{"compound": "orthorhombic NiSO4", "space_group": "Cmcm", "system": "temperature: 300", "method": "DFT-HSE06", "remark": "without scattering by spins", "highest principal lattice thermal conductivity at 300 K from the Peierls–Boltzmann equation with the HSE06 hybrid functional [W/m-K]": 9.42, "direction-averaged LTC in the isotopically pure limit at 300 K (phonon BTE at the HSE06 level) [W/m-K]": 8.03, "phonon thermal conductivity along a at 300 K from the BTE with HSE06 force constants [W/m-K]": 9.42, "HSE06 phonon thermal conductivity in the b direction at 300 K from Boltzmann transport theory [W/m-K]": 7.66, "lattice thermal cond. κ_latt ∥ c (T = 300 K, HSE06, Boltzmann eq.) [W/m-K]": 6.58}
{"compound": "trigonal SrGeTeO6", "space_group": "P312", "system": "temperature: 300", "method": "DFT-HSE06", "highest principal lattice thermal conductivity at 300 K from the Peierls–Boltzmann equation with the HSE06 hybrid functional [W/m-K]": 12.45, "direction-averaged LTC in the isotopically pure limit at 300 K (phonon BTE at the HSE06 level) [W/m-K]": 10.31, "relative weight of the four-phonon channel in the scattering of phonons that carry heat, from HSE06-based Boltzmann transport at 300 K [%]": 5.2, "phonon mean-free-path at a normalised accumulated thermal conductivity of 0.5 at 300 K (Peierls–Boltzmann equation, HSE06) [nm]": 36.6, "phonon thermal conductivity along a at 300 K from the BTE with HSE06 force constants [W/m-K]": 12.45, "HSE06 phonon thermal conductivity in the b direction at 300 K from Boltzmann transport theory [W/m-K]": 12.45}
{"compound": "Hg4Te3S", "space_group": "P-43m", "system": "temperature: 300", "method": "DFT-HSE06", "remark": "without scattering by electrons", "highest principal lattice thermal conductivity at 300 K from the Peierls–Boltzmann equation with the HSE06 hybrid functional [W/m-K]": 0.39, "direction-averaged LTC in the isotopically pure limit at 300 K (phonon BTE at the HSE06 level) [W/m-K]": 0.39, "phonon thermal conductivity along a at 300 K from the BTE with HSE06 force constants [W/m-K]": 0.39, "HSE06 phonon thermal conductivity in the b direction at 300 K from Boltzmann transport theory [W/m-K]": 0.39, "lattice thermal cond. κ_latt ∥ c (T = 300 K, HSE06, Boltzmann eq.) [W/m-K]": 0.39}
{"compound": "orthorhombic Bi2GeO5", "space_group": "Cmc2_1", "method": "DFT-HSE06", "highest principal lattice thermal conductivity at 300 K from the Peierls–Boltzmann equation with the HSE06 hybrid functional [W/m-K]": 1.69}